{"formula": "(2×1)-reconstructed Si(100) surface with one Si–NH2 and one Si–H per dimer, all Si–NH2 on the same side of the row", "case": "O atom (in Cl2MoO; bonded to Mo) of reacted MoO2Cl2 (split into Cl2MoO (on N) and O (on Si)), adsorbed at a surface density of 0.85 × 10¹⁴ per cm²", "xc": "r2SCAN on r2SCAN+rVV10 geometries", "remark": "other products may be lower", "ground-state Bader charge of O [e]": -0.78, "Q_Bader of O (final state, incl. core-hole charge) [e]": -0.50, "adsorbate Bader electron gain in the core-hole state (overstates charge transfer)": 0.34}
{"formula": "Ag_5/O-TiN(111) (full O layer on the next N sites)", "case": "most favorable adsorption geometry found, cluster unreacted with the surface", "xc": "DFT (PBEsol)", "remark": "the same calculation in r2SCAN+rVV10 missed its lab check; an idealized termination", "average adatom–adatom binding energy per atom of the cluster, isolated-adatom reference (positive = attractive) [eV]": 0.75, "E_(N−1) + E_1 − E_N (adsorbed clusters and isolated adatom) [eV]": 0.92, "formation energy per atom with respect to bulk metal [eV]": 1.24, "E_bind per atom, free-atom reference (positive = stable) [eV]": 1.85, "energy required to break up into separate 3- and 2-atom clusters on the surface [eV]": 1.43}
{"formula": "the reaction MoNF4* → MoNF3* + F* on Mo/N-terminated β-Mo2N(001)", "xc": "rev-vdW-DF2", "remark": "the barrier may be too low, as DFT didn't follow the whole path", "transition-state Mo–F bond length for the bond being broken [Å]": 3.36, "TS imaginary mode frequency with a frozen slab (absolute value) [cm⁻¹]": 98, "transition-state net Bader charge of the adsorbate [e]": -1.85, "ZPE difference between transition state and initial state [eV]": -0.01}
{"formula": "isolated Cu adatom at an Ti-alloyed A-type step edge on Cu(111) (Ti in alternate edge sites)", "xc": "RPBE", "remark": "the same calculation in r2SCAN+rVV10 missed its lab check on metal adatoms; the added element's arrangement is assumed", "adsorption energy at the step foot, relative to the free atom (negative = bound) [eV]": -2.915}